Computed values

According to MACE-MPA-0 (machine-learned potential), the (100) surface of Ga3N2As (Imm2) (6.9 Å film) has a surface formation energy of 0.54 J/m².

At the GGA-PBEsol level, a 2D slab of hafnium zirconium titanium sulfide (HfZr2TiS8) shows a computed bandgap energy of 0.63 eV.

At the GGA-PBE level, DyGa2 (P6/mmm) shows a computed bandgap energy of 0.00 eV.

According to GGA-PBE, monoclinic V-Mo-Ni compound VMoNi4 (C2/m) has an average distance from Ni to its 12 nearest neighbors of 2.562 angstrom.

At the GGA-PBE level, the (10-10) surface of hexagonal indium(III) phosphide (InP) (P6_3/mmc) (d_slab = 10.1 Å) shows a computed bandgap energy of 0.00 eV. Experiment gives bulk InP (phase not stated) a band gap of 1.35 eV (direct, approximate).

According to GGA-PBE, a neutral vacancy on the germanium sublattice (VGe) (site 7 of 7) in monoclinic Ge7Si5 (Cm) (36 atoms per supercell) has a mean radial displacement of the defect's first coordination shell (positive outward) of -0.255 angstrom and a greatest distance moved by any host atom of 0.392 angstrom.

According to LDA (VWN), trigonal ordered PtS1.4Se0.6 (P3m1) has a D(E) averaged from about 0.4 eV below to about 0.4 eV above E_F of 0.186 states/eV per atom.

At the PET-OMat-S (machine-learned potential) level, monoclinic TiGeSi (C2/c) shows a mean atomic volume of 15.2 Å3/atom.